VIr7 in P-6m2 was studied in HSE06 (remark: doubtful: it includes the strain energy of another functional's geometry), where its E_form equals -0.25 eV atom⁻¹.

ScCr₂B₆ in P6/mmm, hexagonal was studied in PBEsol, where its DOS within ~0.4 eV of EF equals 0.527 states/eV per atom, its spin polarization near EF equals 41.06 %, its Hill-averaged shear modulus GH equals 208.7 GPa, its Young's modulus (Voigt–Reuss–Hill average) equals 490.0 GPa, its stiffness matrix element C11 equals 579.3 GPa and its stiffness matrix element C12 equals 120.2 GPa.